formula & space group & functional & result \\
\hline
Hf2N2O & I4/mmm, tetragonal & DFT-PBEsol & D_calc 7.829 g cm⁻³; avg. NN distance r_NN 2.012 Å; unit-cell edge length a 3.966 Å; c lattice constant 10.81 Å; average Hf-site bond length (4 nearest neighbors) 2.079 Å \\
CrCoCuSn & P4/nmm, tetragonal & DFT-PBEsol & D_calc 8.949 g cm⁻³; avg. NN distance r_NN 2.574 Å; unit-cell edge length a 4.067 Å; c lattice constant 6.577 Å; average Sn-site bond length (8 nearest neighbors) 2.616 Å \\
La5As4Sb & R-3m & DFT-r2SCAN & D_calc 6.019 g cm⁻³; avg. NN distance r_NN 3.119 Å; unit-cell edge length a 4.426 Å; c lattice constant 54.43 Å; average Sb-site bond length (6 nearest neighbors) 3.239 Å \\
Y3Sc2Al2N7 & I4/mmm, tetragonal & DFT-r2SCAN & D_calc 4.907 g cm⁻³; avg. NN distance r_NN 2.139 Å; unit-cell edge length a 3.297 Å; c lattice constant 31.67 Å; average Al-site bond length (6 nearest neighbors) 2.259 Å \\
Cu2Se3 & R-3m, rhombohedral & r²SCAN+D3(BJ) & D_calc 6.967 g cm⁻³; avg. NN distance r_NN 2.466 Å; unit-cell edge length a 3.631 Å; c lattice constant 22.80 Å; mean first-shell distance ⟨R⟩ for the Se site 2.509 Å \\
LuMoFe & Imma, orthorhombic & DFT-PBEsol & D_calc 11.04 g cm⁻³; avg. NN distance r_NN 2.716 Å; unit-cell edge length a 5.127 Å; unit-cell parameter b 5.305 Å; c lattice constant 7.230 Å; average Lu-site bond length (16 nearest neighbors) 3.072 Å \\
MnZnB & Cmmm, orthorhombic & DFT-r2SCAN & D_calc 6.661 g cm⁻³; avg. NN distance r_NN 2.072 Å; unit-cell edge length a 2.826 Å; c lattice constant 2.782 Å; average Zn-site bond length (10 nearest neighbors) 2.669 Å \\
AgCu4CoSn2 & Pmm2, orthorhombic & DFT-r2SCAN & D_calc 9.153 g cm⁻³; avg. NN distance r_NN 2.632 Å; unit-cell edge length a 4.303 Å; unit-cell parameter b 5.688 Å; c lattice constant 4.880 Å; average Co-site bond length (12 nearest neighbors) 2.722 Å \\